DFT results

With PBEsol, we obtain for LaYLu<sub>2</sub>O<sub>6</sub> in P4/mmm, no. 123 (remark: doubtful) a hole mass (harmonic mean over directions) of 0.791 m_e.
With PBEsol, we obtain for YIn<sub>4</sub>N<sub>5</sub> in I4/m, no. 87 (at the lattice parameters of YSc<sub>4</sub>N<sub>5</sub>) a calculated smallest direct gap of 1.178 eV.
With PBEsol, we obtain for Ca2ZrTiO6 in P4/mmm a bulk modulus of 177 GPa.
Calculations on quartz (SiO<sub>2</sub>) in P3<sub>1</sub>21, no. 152 (-2% biaxial strain parallel to (0001)) with PET-OMat-S (machine-learned potential) yield an energy relative to the unstrained cell of 3.302 meV/atom and a mean in-plane stress, positive in tension of -2.004 GPa.
With LDA, we obtain for TiPbCSn in P3m1 (at 4 GPa) a volume of 18.7 Å³ per atom.
Calculations on HgZn<sub>2</sub>SeTe<sub>2</sub> in P3m1, no. 156 (at 6 GPa) with Stillinger-Weber (force field) (remark: without LO-TO splitting) yield a highest zone-center phonon of 328 cm⁻¹.
Calculations on CuInSe2 in P3m1 with PET-MAD-S 1.6 (machine-learned potential) yield a lowest optical phonon at the zone centre (negative if imaginary) of 32.77 cm⁻¹.
With RPBE, we obtain for CoW in Pmma, no. 51 a formation energy of 0.10 eV per atom.
Calculations on Sc<sub>2</sub>InAlN<sub>4</sub> in P4/mmm, no. 123 (uniaxial strain ε = -1.5% along [001]) with PBEsol yield a lattice constant a of 3.156 Å, a lattice constant c of 8.762 Å, a density of 5.475 g/cm³, a mean distance to the nearest neighbour of 2.090 Å, a shortest distance from In to its first shell of neighbours of 2.232 Å and a longest distance from In to its first shell of neighbours of 2.377 Å.
Calculations on CdSeO<sub>4</sub> in F-43m, no. 216 (at 1.5 GPa) with LDA yield a calculated smallest direct gap of 2.527 eV.
Calculations on zinc blende BP in F-43m, no. 216 (+0.8% biaxial strain parallel to (001)) with PET-MAD-S 1.6 (machine-learned potential) yield an energy relative to the unstrained cell of 1.594 meV/atom and a mean in-plane stress, positive in tension of 2.807 GPa.
Calculations on Al<sub>4</sub>SbP<sub>3</sub> in P-43m, no. 215 with PBEsol yield a lattice constant a of 5.635 Å, a density of 2.993 g/cm³ and a mean distance to the nearest neighbour of 2.421 Å.